## CrPd12Bi3 (space group P4/mmm)
DFT (r2SCAN) results
shortest Cr–Pd distance: 2.77 Å
shortest Pd–Pd distance: 2.77 Å
shortest Pd–Bi distance: 2.82 Å

## Na4NiRhO6 (space group C2)
r²SCAN+U results
shortest Rh–O distance: 1.94 Å
shortest Ni–O distance: 2.01 Å
shortest Na–O distance: 2.23 Å

## Y4InSe3 (space group I4/mmm)
r²SCAN+rVV10 results
shortest Y–Se distance: 2.90 Å
shortest Y–In distance: 2.93 Å

## Li3At2Cl (space group Imm2)
r²SCAN+rVV10 results
shortest Li–Cl distance: 2.35 Å
shortest Li–At distance: 2.82 Å

## Ba2ThRuO6 (space group C2/m)
DFT (r2SCAN) results
shortest Ru–O distance: 1.95 Å
shortest Th–O distance: 2.27 Å
shortest Ba–O distance: 2.83 Å

## Mg2IrAg2 (space group I4/mmm)
DFT (r2SCAN) results
shortest Mg–Ir distance: 2.67 Å
shortest Mg–Ag distance: 2.84 Å

## K3Sn(HF2)F6 (space group C2/c)
DFT (r2SCAN) results
shortest H–F distance: 1.13 Å
shortest Sn–F distance: 1.97 Å
shortest K–F distance: 2.60 Å

## KLu2CuS4 (space group Cmcm)
DFT (r2SCAN) results
shortest Cu–S distance: 2.31 Å
shortest Lu–S distance: 2.65 Å
shortest K–S distance: 3.06 Å

## Zr2Ru5B2P (space group P4/mbm)
DFT (r2SCAN) results
shortest Ru–B distance: 2.22 Å
shortest Ru–P distance: 2.53 Å
shortest Zr–B distance: 2.63 Å

## V3FeGa2 (space group Cmmm)
DFT (r2SCAN) results
shortest V–V distance: 2.58 Å
shortest V–Fe distance: 2.61 Å
shortest Ga–Ga distance: 2.62 Å
shortest Fe–Ga distance: 2.63 Å

## LaZr2Sn (space group Cmcm)
DFT (r2SCAN) results
shortest Zr–Zr distance: 3.14 Å
shortest Zr–Sn distance: 3.17 Å
shortest La–Sn distance: 3.31 Å

## Ca2AuGe3 (space group Fddd)
DFT (r2SCAN) results
shortest Ge–Ge distance: 2.43 Å
shortest Au–Ge distance: 2.47 Å
shortest Ca–Ge distance: 3.19 Å

## V5Ru4Rh (space group P4/mmm)
DFT (r2SCAN) results
shortest V–Ru distance: 2.59 Å
shortest V–Rh distance: 2.63 Å

## half-Heusler LiInSi
DFT (r2SCAN) results
shortest In–Si distance: 2.70 Å
shortest Li–Si distance: 2.70 Å

## HfZrPt4Zn2 (space group P4/mmm)
DFT (r2SCAN) results
shortest Hf–Pt distance: 2.79 Å
shortest Pt–Zn distance: 2.79 Å
shortest Zr–Pt distance: 2.82 Å

## Y4Mg3Ag (space group P4/mmm)
DFT (r2SCAN) results
shortest Y–Ag distance: 3.16 Å
shortest Y–Mg distance: 3.27 Å